Simulation summary

Within r²SCAN+rVV10, CsSrBi (No. 129) is found to have a ρ of 4.84 g/cm3, an energy above the lowest-energy combination of other phases of -58 meV per atom and a crystal binding energy relative to isolated atoms of 2.66 eV/atom.

NaBF4 (P6422) was studied in GGA-PBE, where its ρ equals 2.07 g/cm3, its energy above the lowest-energy combination of other phases equals -168 meV per atom and its crystal binding energy relative to isolated atoms equals 4.94 eV/atom. In experiments on NaBF4 (Cmcm), the density is 2.47 g/cm³ (293.15 K).

Within r²SCAN+rVV10, Y2CI2 (R-3m) is found to have a ρ of 5.47 g/cm3, an energy above the lowest-energy combination of other phases of -12 meV per atom and a crystal binding energy relative to isolated atoms of 5.07 eV/atom.

NaAlSiO4 (No. 198) was studied in r2SCAN meta-GGA, where its ρ equals 2.39 g/cm3, its energy above the lowest-energy combination of other phases equals 18 meV per atom and its crystal binding energy relative to isolated atoms equals 5.92 eV/atom. As measured, NaAlSiO4 (nepheline (hexagonal), P63) has a density of 2.61 g/cm³.

AgCuRu2O6 (No. 71) was studied in r2SCAN meta-GGA, where its ρ equals 7.49 g/cm3, its energy above the lowest-energy combination of other phases equals 45 meV per atom, its crystal binding energy relative to isolated atoms equals 4.52 eV/atom and its N(EF) equals 0.23 per eV per atom.

Within r²SCAN+U, LiMnSbO4 (No. 129) is found to have a ρ of 5.04 g/cm3.

Within r²SCAN+rVV10, LaHI2 (No. 194) is found to have a ρ of 5.46 g/cm3, an energy above the lowest-energy combination of other phases of -70 meV per atom and a crystal binding energy relative to isolated atoms of 3.88 eV/atom.

lithium iron(III) oxide (No. 115) was studied in r²SCAN+U, where its ρ equals 3.62 g/cm3 and its energy above the lowest-energy combination of other phases equals 29 meV per atom. When LiFeO2 (cubic, Fm-3m) is measured, the density is 4.368 g/cm³ (single crystal).

Within r2SCAN meta-GGA, KNaCdTe2 (No. 119) is found to have a ρ of 4.20 g/cm3, an energy above the lowest-energy combination of other phases of 36 meV per atom and a crystal binding energy relative to isolated atoms of 2.46 eV/atom.

Within r²SCAN+U+rVV10, KVWCl6 (No. 174) is found to have a ρ of 3.22 g/cm3 and an energy above the lowest-energy combination of other phases of 44 meV per atom.

Within r2SCAN meta-GGA, BaMg2Cu2Sn2 (No. 166) is found to have a ρ of 5.51 g/cm3, a crystal binding energy relative to isolated atoms of 3.17 eV/atom and a N(EF) of 0.28 per eV per atom.

Within r²SCAN+U, clinopyroxene SrMnGe2O6 is found to have a ρ of 4.87 g/cm3 and an energy above the lowest-energy combination of other phases of -19 meV per atom.